orthorhombic AsGa<sub>3</sub>In<sub>2</sub>Sb<sub>4</sub> (Imm2), neutral indium-on-antimony antisite defect (site 3 of 4), 30-atom cell, from the pure elements; HSE06 (remark: doubtful: it includes the strain energy of another functional's geometry); formation energy 1.87 eV
trigonal F<sub>6</sub>IrNa<sub>2</sub> (P-31m), neutral fluorine vacancy, 27-atom cell, from the pure elements; r2SCAN; formation energy 4.32 eV
trigonal Ga<sub>4</sub>In<sub>2</sub>P<sub>3</sub>Sb<sub>3</sub> (P3m1), neutral antimony-on-indium antisite defect (next to 3 P and 1 Sb), 48-atom cell, from the pure elements; r2SCAN+D3(BJ)+SOC; formation energy 2.32 eV
monoclinic Al<sub>3</sub>Ga<sub>3</sub>N<sub>5</sub>P (Cm), neutral nitrogen vacancy (site 4 of 5), 36-atom cell, from the pure elements; HSE06 (remark: doubtful: it includes the strain energy of another functional's geometry); formation energy 4.86 eV
tetragonal GeLi<sub>2</sub>RaSe<sub>4</sub> (I-42m), neutral radium vacancy, 32-atom cell, from the pure elements; r2SCAN; formation energy 7.45 eV
trigonal AsBi<sub>2</sub>Hf<sub>4</sub>P (P-3m1), neutral phosphorus interstitial, 32-atom cell, from the pure elements; r2SCAN; formation energy 2.88 eV
trigonal N<sub>6</sub>TiZr<sub>5</sub> (P-3m1), neutral oxygen interstitial, 36-atom cell, from the pure elements; LDA (remark: doubtful: it includes the strain energy of another functional's geometry); formation energy -1.30 eV
orthorhombic CdSe<sub>2</sub>Te<sub>6</sub>Zn<sub>7</sub> (Pmm2), neutral copper interstitial, 32-atom cell, from the pure elements; SG4 (remark: doubtful: it includes the strain energy of another functional's geometry); formation energy 1.88 eV
orthorhombic Cd<sub>2</sub>HgMgTe<sub>4</sub> (Amm2), neutral magnesium vacancy, 32-atom cell, from the pure elements; PET-OMAD-S (machine-learned potential); formation energy 3.03 eV
tetragonal Ca<sub>2</sub>GeIr<sub>2</sub>Si (P4mm), neutral calcium vacancy (14-fold site), 24-atom cell, from the pure elements; HSE06 (remark: doubtful: it includes the strain energy of another functional's geometry); formation energy 2.02 eV
SiGe (Imm2), neutral Si vacancy (site 5 of 5), 32-atom cell, Ge-rich; SevenNet-0 (machine-learned potential); formation energy 1.71 eV
monoclinic Cu<sub>8</sub>Ni<sub>4</sub>Y (C2/m), neutral hydrogen interstitial, 26-atom cell, from the pure elements; PET-OMat-S (machine-learned potential); formation energy 0.04 eV